Computed values

Sn2Ge7Si6 (No. 20)
functional: r2SCAN+rVV10
ΔEf: 0.05 eV per atom

Cs4NbAlAs4 (No. 23)
functional: r2SCAN+rVV10
ΔEf: -0.72 eV per atom